Relaxed structures from a DFT study of As on In's site at the P core of the 30° Shockley partial in InP (F-43m)

They can include metastable forms and reference structures, such as a clean host or a free molecule. Learned potentials proposed many of the starting structures, and made any amorphous part.

The defect in the dipole's cell (AsIn287P288), relaxed in r2SCAN:
576
Lattice="22.3452 -20.4671 0.9988 21.172 20.4671 -0.9253 0 0 16.707" pbc="T T T"
P 13.007 9.803 -0.417
In 27.546 7.221 -0.255
P 27.515 9.78 -0.254
In 15.438 10.635 -0.28
In 29.909 10.651 -0.334
P 15.472 13.196 -0.251
P 17.889 6.39 -0.236
P 25.139 6.374 -0.197
In 20.31 7.227 -0.196
P 20.287 9.783 -0.209
In 22.701 10.63 -0.202
P 22.71 13.188 -0.16
In 17.897 14.043 -0.171
In 25.117 14.04 -0.193
In 25.21 3.818 -0.137
P 17.974 16.6 -0.075
P 25.156 16.598 -0.106
In 20.397 17.469 -0.053
In 22.925 0.413 0.027
In 15.804 0.474 0.096
P 18.293 -3.835 0.229
In 20.699 -2.986 0.183
In 27.997 -2.977 0.234
P 13.377 -0.351 0.204
P 15.957 -7.239 0.367
P 32.978 -3.737 0.367
In 13.519 -2.969 0.405
In 11.179 -6.553 0.508
In 32.952 -6.316 0.479
P 11.22 -4.025 0.515
P 8.742 -7.27 0.628
In 6.377 -3.006 0.749
In 35.42 -2.926 0.849
P 6.45 -0.437 0.876
In 4.098 0.466 1.005
P 42.973 -0.44 1.103
In 40.575 0.423 1.169
P 4.41 3.006 1.24
P 35.623 -0.395 1.281
In 6.852 3.853 1.283
P 6.92 6.404 1.404
P 10.106 -0.492 1.544
P 11.805 2.947 1.489
In 35.925 3.883 1.519
P 35.968 6.435 1.561
In 9.359 7.216 1.595
P 33.52 3.126 1.689
P 14.221 6.365 1.742
In 31.143 7.285 1.704
P 31.128 9.832 1.735
In 11.796 10.678 1.656
In 14.26 3.802 1.808
P 28.758 6.385 1.827
In 16.652 7.213 1.843
P 16.649 9.775 1.818
In 26.32 10.643 1.841
P 19.166 2.968 1.945
In 28.821 3.824 1.887
P 21.519 6.375 1.899
In 23.933 7.226 1.891
P 23.911 9.786 1.882
In 19.07 10.625 1.878
P 19.096 13.186 1.92
P 26.334 13.207 1.879
In 21.511 14.042 1.937
P 31.263 -0.452 1.978
As 12.195 0.602 2.034
P 26.421 2.969 1.955
In 21.582 3.818 1.965
P 21.578 16.601 2.031
In 23.989 17.468 2.006
P 24.167 -0.442 2.109
In 19.312 0.417 2.141
In 26.569 0.415 2.07
P 16.905 -0.434 2.217
P 19.532 -17.485 2.3
In 21.937 -16.62 2.25
P 22.007 -14.062 2.337
In 24.421 -13.209 2.338
In 21.994 -6.393 2.347
P 21.927 -3.838 2.274
In 17.091 -2.988 2.32
In 24.34 -2.992 2.273
In 33.509 0.659 2.332
In 17.2 -13.197 2.401
P 24.445 -10.65 2.373
P 17.203 -10.644 2.434
In 19.61 -9.795 2.383
In 26.865 -9.803 2.412
P 19.583 -7.24 2.373
P 26.857 -7.245 2.385
P 29.233 -3.835 2.356
In 31.654 -2.949 2.392
In 14.754 -6.407 2.466
In 29.279 -6.391 2.457
P 14.703 -3.854 2.476
In 10.067 -3.012 2.523
P 31.727 -10.676 2.551
In 12.374 -9.823 2.573
P 12.358 -7.273 2.623
P 34.166 -7.214 2.596
In 7.564 -6.391 2.725
In 36.602 -6.398 2.826
P 7.639 -3.822 2.784
In 7.849 0.48 2.804
P 36.663 -3.839 2.92
In 39.111 -3.009 3.019
P 2.993 -0.438 3.102
P 39.375 -0.46 3.238
In 0.599 0.436 3.161
In 36.983 0.372 3.351
P 8.139 2.963 3.354
P 37.099 2.957 3.572
In 10.625 3.675 3.666
P 10.594 6.273 3.683
In 34.771 7.264 3.667
In 32.376 3.984 3.805
P 32.341 6.513 3.796
In 12.998 7.209 3.819
P 13.005 9.783 3.761
In 29.919 10.652 3.834
P 15.475 2.908 3.934
P 17.87 6.349 3.94
In 27.549 7.233 3.916
P 27.519 9.79 3.92
In 15.431 10.633 3.896
P 15.458 13.197 3.926
P 30.031 2.967 3.962
In 17.902 3.783 4.009
In 25.208 3.82 4.034
P 25.144 6.377 3.976
In 20.291 7.208 3.98
P 20.283 9.77 3.966
In 22.698 10.629 3.973
P 22.722 13.191 4.013
In 17.884 14.039 4.009
In 25.133 14.053 3.979
In 30.119 0.387 4.105
P 22.804 2.967 4.058
P 17.95 16.597 4.113
P 25.212 16.617 4.061
In 20.371 17.463 4.127
P 27.727 -0.45 4.196
P 20.567 -0.44 4.21
In 22.962 0.415 4.187
P 23.134 -17.474 4.336
In 25.552 -16.61 4.337
In 15.546 0.339 4.276
In 18.317 -16.632 4.397
P 25.629 -14.053 4.43
In 20.795 -13.21 4.432
P 23.206 -7.242 4.443
P 18.314 -3.844 4.401
P 25.562 -3.845 4.381
In 20.714 -2.991 4.356
In 27.982 -2.992 4.418
P 13.2 -0.645 4.435
P 18.388 -14.069 4.477
In 28.051 -13.203 4.49
P 20.811 -10.65 4.47
P 28.091 -10.642 4.511
In 16.002 -9.809 4.535
In 23.225 -9.8 4.458
P 15.975 -7.26 4.538
In 18.375 -6.398 4.466
In 25.626 -6.4 4.462
P 32.992 -3.727 4.541
P 13.6 -10.661 4.629
In 30.519 -9.791 4.62
P 30.534 -7.219 4.564
In 13.549 -3.092 4.646
In 11.111 -6.377 4.688
In 32.954 -6.31 4.655
P 11.088 -3.797 4.73
P 8.729 -7.262 4.804
In 6.457 -2.988 4.906
In 35.46 -2.97 5.02
P 6.768 -0.428 4.991
In 4.312 0.43 5.136
In 33.594 0.651 5.131
P 42.891 -0.444 5.289
In 40.498 0.427 5.372
P 4.451 2.985 5.404
P 35.842 -0.472 5.484
In 6.886 3.823 5.454
P 6.936 6.383 5.567
In 35.95 3.891 5.678
P 35.975 6.44 5.744
In 9.377 7.187 5.747
In 11.795 10.673 5.828
P 11.844 2.809 5.863
P 33.562 3.102 5.862
P 14.224 6.341 5.926
In 31.134 7.291 5.902
P 31.122 9.834 5.915
In 14.253 3.77 5.999
In 28.808 3.828 6.028
P 28.75 6.388 5.999
In 16.649 7.205 6.015
P 16.648 9.769 5.99
In 26.307 10.618 6.017
P 19.17 2.965 6.11
P 26.41 2.969 6.127
In 21.583 3.814 6.135
P 21.517 6.37 6.072
In 23.93 7.216 6.063
P 23.899 9.773 6.058
In 19.07 10.621 6.051
P 19.098 13.181 6.089
P 26.3 13.173 6.062
In 21.513 14.042 6.105
P 31.467 -0.381 6.18
P 21.584 16.601 6.192
In 23.995 17.477 6.157
P 16.965 -0.452 6.295
P 24.14 -0.445 6.301
In 19.35 0.415 6.277
In 26.531 0.415 6.27
In 21.922 -16.615 6.429
P 19.513 -17.481 6.477
P 21.999 -14.057 6.515
In 24.412 -13.197 6.515
P 24.444 -10.64 6.549
In 21.99 -6.393 6.528
P 21.922 -3.839 6.459
P 29.258 -3.812 6.529
In 17.119 -2.998 6.494
In 24.334 -2.994 6.454
In 17.206 -13.195 6.579
P 17.202 -10.642 6.624
In 19.608 -9.795 6.565
In 26.866 -9.792 6.59
P 19.58 -7.239 6.558
P 26.864 -7.232 6.561
In 29.289 -6.374 6.631
In 31.681 -2.905 6.567
In 12.166 0.3 6.552
P 31.733 -10.699 6.715
In 12.371 -9.84 6.712
P 12.361 -7.294 6.715
In 14.781 -6.489 6.663
P 14.773 -3.959 6.667
P 34.162 -7.22 6.771
In 7.528 -6.45 6.912
In 9.938 -3.106 6.936
In 36.597 -6.404 7.014
P 7.535 -3.903 7.003
P 36.65 -3.846 7.126
In 39.089 -2.996 7.207
P 3.016 -0.427 7.185
In 7.708 0.441 7.231
In 0.617 0.435 7.275
P 39.315 -0.443 7.461
In 36.922 0.452 7.606
P 8.093 2.964 7.561
P 9.955 -0.632 7.76
P 37.098 3.007 7.763
In 34.758 7.271 7.846
In 10.574 3.721 7.866
P 10.58 6.306 7.87
P 13.006 9.786 7.935
In 32.361 3.898 7.953
P 32.348 6.452 7.963
In 12.996 7.212 7.989
In 29.905 10.639 8.016
P 15.547 2.963 8.117
P 29.993 3 8.127
P 17.889 6.382 8.116
In 27.544 7.215 8.097
P 20.283 9.779 8.143
P 27.51 9.772 8.098
In 15.435 10.628 8.071
In 22.696 10.625 8.15
P 15.47 13.19 8.101
In 30.173 0.452 8.211
P 22.8 2.966 8.236
In 17.957 3.828 8.184
In 25.208 3.816 8.214
P 25.136 6.371 8.154
In 20.308 7.223 8.156
P 22.701 13.182 8.192
In 17.894 14.04 8.18
In 25.106 14.034 8.158
P 25.136 16.59 8.242
P 27.777 -0.432 8.344
P 17.971 16.598 8.276
In 20.395 17.467 8.297
P 20.534 -0.435 8.402
In 15.864 0.429 8.401
In 22.936 0.413 8.38
P 23.14 -17.475 8.499
In 25.561 -16.612 8.491
In 20.71 -2.986 8.543
In 18.328 -16.62 8.584
P 25.633 -14.055 8.592
In 20.796 -13.205 8.613
P 20.815 -10.646 8.649
In 23.228 -9.795 8.637
P 23.212 -7.238 8.62
In 25.63 -6.39 8.637
P 18.31 -3.841 8.596
P 25.573 -3.834 8.556
In 27.993 -2.975 8.586
P 13.536 -0.497 8.554
P 18.39 -14.059 8.661
In 28.06 -13.216 8.651
P 28.091 -10.652 8.681
In 15.993 -9.827 8.733
P 30.531 -7.228 8.735
In 18.369 -6.397 8.652
P 32.977 -3.739 8.719
In 13.562 -3.047 8.708
P 13.575 -10.64 8.81
In 30.52 -9.803 8.782
P 15.975 -7.28 8.758
In 32.95 -6.319 8.83
In 11.181 -6.576 8.851
P 11.235 -4.061 8.869
P 8.739 -7.286 8.979
In 6.352 -3.006 9.094
In 35.42 -2.927 9.202
P 6.4 -0.442 9.219
In 4.067 0.471 9.344
P 42.97 -0.441 9.452
In 40.573 0.421 9.521
P 35.623 -0.395 9.635
P 4.407 3.006 9.589
In 6.858 3.839 9.635
P 6.92 6.395 9.755
In 35.925 3.884 9.875
P 35.967 6.435 9.919
In 9.36 7.21 9.926
P 9.981 -0.643 10.003
P 11.889 2.922 10.018
P 33.519 3.127 10.044
In 11.796 10.677 10.003
P 14.242 6.382 10.099
In 31.142 7.283 10.058
P 31.129 9.83 10.088
In 14.299 3.824 10.167
In 28.82 3.824 10.24
P 28.757 6.384 10.18
In 16.667 7.227 10.194
In 23.933 7.221 10.244
P 16.654 9.785 10.171
P 23.902 9.778 10.235
In 19.075 10.631 10.231
In 26.311 10.624 10.193
P 26.307 13.181 10.231
P 31.263 -0.45 10.332
P 19.177 2.973 10.297
P 26.419 2.969 10.307
In 21.59 3.82 10.316
P 21.521 6.375 10.252
P 19.095 13.19 10.272
In 21.509 14.043 10.29
In 26.568 0.415 10.427
P 21.571 16.601 10.384
In 23.981 17.468 10.355
P 24.166 -0.44 10.471
In 12.242 0.422 10.514
In 19.349 0.424 10.497
In 21.933 -16.619 10.6
P 21.931 -3.836 10.637
In 24.342 -2.99 10.631
P 16.952 -0.429 10.559
P 19.529 -17.486 10.652
P 22.005 -14.062 10.689
In 24.418 -13.207 10.687
P 24.444 -10.649 10.724
In 19.61 -9.795 10.744
P 19.585 -7.239 10.738
P 26.855 -7.242 10.735
In 21.996 -6.391 10.706
P 29.232 -3.832 10.706
In 17.106 -2.982 10.68
In 31.653 -2.947 10.744
In 33.51 0.66 10.686
In 17.2 -13.201 10.766
P 17.205 -10.648 10.814
In 26.863 -9.8 10.759
In 14.756 -6.413 10.836
In 29.277 -6.388 10.801
P 14.717 -3.856 10.824
In 9.967 -3.106 10.843
P 31.728 -10.681 10.893
In 12.375 -9.828 10.928
P 34.166 -7.215 10.946
P 12.36 -7.278 10.976
In 7.534 -6.438 11.074
P 7.563 -3.886 11.134
In 7.83 0.431 11.148
In 36.602 -6.398 11.177
P 36.664 -3.839 11.272
In 39.113 -3.009 11.372
P 2.981 -0.439 11.451
In 0.591 0.435 11.514
P 39.378 -0.461 11.594
In 36.985 0.372 11.705
P 8.125 2.936 11.706
P 37.099 2.956 11.926
In 10.578 3.751 12.022
P 10.577 6.331 12.042
In 34.772 7.27 12.025
P 13.007 9.795 12.113
In 32.376 3.987 12.16
P 32.342 6.517 12.152
In 12.998 7.223 12.164
In 15.434 10.64 12.249
In 29.925 10.655 12.188
P 15.52 2.974 12.301
P 30.031 2.969 12.317
P 17.886 6.376 12.295
P 25.147 6.378 12.33
In 20.306 7.222 12.335
In 27.552 7.234 12.271
P 20.287 9.78 12.32
P 27.523 9.791 12.273
In 22.701 10.632 12.327
P 15.46 13.203 12.28
In 25.128 14.051 12.333
P 22.807 2.969 12.413
In 17.949 3.819 12.368
In 25.211 3.82 12.389
P 22.719 13.193 12.367
In 17.886 14.043 12.364
P 25.196 16.614 12.416
In 30.121 0.389 12.46
P 17.953 16.6 12.468
In 20.375 17.464 12.484
P 20.562 -0.435 12.586
P 27.729 -0.449 12.552
In 15.664 0.434 12.601
In 22.961 0.418 12.552
P 23.127 -17.474 12.685
In 25.542 -16.607 12.679
P 25.566 -3.844 12.737
In 20.716 -2.986 12.718
P 13.227 -0.429 12.736
In 18.319 -16.636 12.753
P 18.393 -14.074 12.836
P 25.625 -14.051 12.778
In 20.798 -13.212 12.786
In 28.046 -13.197 12.83
P 20.816 -10.652 12.826
In 23.229 -9.801 12.813
P 23.211 -7.243 12.798
In 18.375 -6.39 12.827
In 25.629 -6.399 12.816
P 18.312 -3.834 12.769
In 27.985 -2.991 12.772
P 28.089 -10.636 12.857
In 15.997 -9.788 12.905
P 15.967 -7.23 12.921
P 30.533 -7.207 12.908
P 32.993 -3.724 12.893
In 13.479 -2.982 12.879
P 13.6 -10.652 12.989
In 30.514 -9.776 12.953
In 11.118 -6.367 13.035
In 32.956 -6.306 13.005
P 11.065 -3.776 13.051
P 8.734 -7.258 13.154
In 6.437 -2.998 13.26
P 6.742 -0.436 13.342
In 35.462 -2.969 13.373
In 4.296 0.431 13.485
In 33.596 0.652 13.485
P 42.897 -0.444 13.65
In 40.503 0.423 13.729
P 4.43 2.987 13.75
P 35.844 -0.471 13.838
In 6.857 3.836 13.774
P 6.923 6.396 13.912
In 35.952 3.892 14.032
P 35.978 6.441 14.098
In 9.343 7.259 14.079
P 11.818 2.933 14.199
P 33.564 3.104 14.215
In 11.797 10.686 14.179
P 14.227 6.373 14.278
In 31.138 7.301 14.258
P 16.651 9.782 14.345
P 31.128 9.847 14.272
In 14.262 3.812 14.351
In 28.81 3.833 14.384
P 21.522 6.374 14.429
P 28.754 6.394 14.355
In 16.658 7.221 14.369
In 23.934 7.219 14.418
P 23.903 9.776 14.412
In 19.075 10.628 14.406
In 26.311 10.621 14.37
P 19.102 13.187 14.445
P 26.303 13.177 14.414
P 31.47 -0.38 14.534
P 19.18 2.975 14.473
P 26.412 2.971 14.483
In 21.594 3.818 14.493
In 21.517 14.045 14.462
In 24 17.479 14.518
In 19.326 0.424 14.647
In 26.533 0.417 14.626
P 21.589 16.605 14.551
P 16.913 -0.424 14.688
P 24.142 -0.445 14.661
P 19.516 -17.485 14.832
In 21.923 -16.618 14.783
P 21.925 -3.839 14.816
In 17.094 -2.977 14.843
In 24.337 -2.994 14.811
P 22.002 -14.06 14.869
In 17.207 -13.193 14.934
In 24.415 -13.199 14.868
P 24.449 -10.641 14.903
In 19.613 -9.794 14.919
In 26.869 -9.791 14.942
P 19.584 -7.238 14.913
P 26.868 -7.232 14.914
In 21.995 -6.394 14.883
P 29.261 -3.811 14.883
In 31.684 -2.904 14.921
In 12.057 0.462 14.855
P 17.206 -10.639 14.978
In 14.748 -6.368 15.006
In 29.292 -6.373 14.984
P 14.685 -3.795 14.98
P 31.721 -10.646 15.06
In 12.376 -9.815 15.069
P 12.359 -7.261 15.073
P 34.164 -7.208 15.124
In 7.531 -6.45 15.262
In 9.936 -3.106 15.267
In 36.6 -6.398 15.368
P 7.536 -3.9 15.351
P 36.652 -3.842 15.481
In 39.092 -2.994 15.562
P 3.033 -0.425 15.553
In 0.628 0.434 15.638
In 7.684 0.475 15.561
P 39.317 -0.443 15.817
P 8.054 2.995 15.89
P 9.945 -0.611 16.032
In 36.924 0.451 15.959
P 37.1 3.007 16.116
In 10.486 3.859 16.147
P 10.552 6.41 16.196
In 34.76 7.279 16.197
In 32.363 3.901 16.307
P 32.351 6.456 16.316
In 12.994 7.233 16.341
P 15.543 2.994 16.468
P 29.995 3.001 16.481
In 17.964 3.84 16.542
In 30.176 0.454 16.564
P 22.802 2.966 16.595
P 27.781 -0.433 16.697
In 25.56 -16.613 16.847
P 20.518 -0.435 16.759
P 23.141 -17.476 16.855
In 18.331 -16.622 16.938
P 25.633 -14.056 16.948
P 25.577 -3.837 16.91
P 18.395 -14.062 17.011
In 20.8 -13.207 16.966
In 28.058 -13.211 17.003
P 20.821 -10.648 17.001
P 28.092 -10.648 17.037
In 23.233 -9.797 16.991
P 23.217 -7.241 16.973
In 18.364 -6.391 16.998
In 25.635 -6.393 16.992
In 15.985 -9.797 17.068
In 30.517 -9.792 17.147
P 30.53 -7.22 17.094
P 13.575 -10.631 17.161
